Simulation summary

Calculations on the transition state for acid hydrolysis of the Zr-O bond of Zr(OH)₃-OZr(OH)₃ (a ZrO₂ cluster model) by H₃O⁺ in water (6 further explicit waters, etchant at 1 mol/L, hydrolysis; at this point: Zr-O forms and Zr-O breaks) with ωB97M-V/SMD//B3LYP-D4 yield a Zr–O(leaving group) Wiberg bond index of 0.09, an intrinsic atomic orbital partial charge on the central zirconium atom of 1.74 e, a partial charge on the leaving oxygen from intrinsic atomic orbital analysis of -0.82 e and a Wiberg bond index (WBI) for the incipient Zr–O bond of 0.29.